First-principles data

Cs2MnTe2 (C2/c, #15), neutral Te vacancy, simulation box of 30 atoms | DFT (PBE) | net μ_spin per cell 0.000 Bohr magnetons | highest spin moment of any atom 4.197 Bohr magnetons
HfSiC2 (P1, #1), B on the C site (site 6 of 8), substituted fraction x = 1/16 | DFT-LDA (remark: doubtful: the moment doesn't fit the electron count, so bands are partly filled on this k-mesh) | net μ_spin per cell 0.765 Bohr magnetons | highest spin moment of any atom 0.270 Bohr magnetons
Zn5STe4 (R3m, #160), Ga on the Zn site (site 2 of 5), substituted fraction x = 1/20 | DFT (PBEsol) (remark: doubtful: the moment doesn't fit the electron count, so bands are partly filled on this k-mesh) | net μ_spin per cell 0.557 Bohr magnetons | highest spin moment of any atom 0.142 Bohr magnetons
InGaN2 (P3m1), neutral In vacancy (site 1 of 3), 36-atom cell | DFT (PBEsol) (remark: doubtful: the moment doesn't fit the electron count, so bands are partly filled on this k-mesh) | net μ_spin per cell 2.897 Bohr magnetons | highest spin moment of any atom 0.471 Bohr magnetons